Computed values

- transition state of the gas-phase silylation Ir(acac)(cod) + Si2H6 → Ir(SiH3)(cod) + SiH3OC(CH3)(CHC(CH3)(O)), singlet path, step 1 of 2; acac: acetylacetonate, cod: 1,5-cyclooctadiene: ωB97X-D3(BJ) Si-O distance (bond that the reaction forms) 2.90 Å, Si-O Mayer bond order (bond that the reaction forms) 0.00